Calculated properties

| Compound | Space group | System | Functional | Theoretical band-gap energy [eV] |
|---|---|---|---|---|
| monoclinic SnGe₂SSe₅ | Cm | +0.8% biaxial strain in the (001) plane | HSE06+D3 | 0.96 |
| monoclinic ordered Mg₀.₂₅Hg₀.₂₅Zn₀.₂₅Cd₀.₂₅S | Cm | - | DFT-HSE06 | 2.09 |
| monoclinic CH₈AsN₃O₄ | P2₁/c | at 4 GPa | HSE06+D3 | 5.72 |
| monoclinic ordered Ag₂Si₀.₅Ge₀.₅S₃ | Cm | at 6 GPa | DFT-PBEsol | 0.75 |